Calculated properties

With rev-vdW-DF2, we obtain for Al(N(CH3)2)Cp adsorbed on Al-terminated Al3Ti(110) a shortest bond from adsorbate Al to surface Ti of 2.61 Å, a shortest bond from adsorbate Al to surface Al of 2.74 Å, a shortest bond from adsorbate N to surface Al of 2.04 Å, a shortest bond from adsorbate C to surface Al of 2.55 Å, a Al-N bond length within the adsorbate of 1.98 Å and a C-N bond length within the adsorbate of 1.48 Å.
Calculations on MoO(OH)Br2 adsorbed on the (110) facet of Mo3Si with Si as the terminating layer with r2SCAN+rVV10//rev-vdW-DF2 (remark: the same calculation in rev-vdW-DF2 missed its lab check) yield a formation energy (against Mo(s), HBr(g), H2O(g) and H2(g)) of -4.19 eV.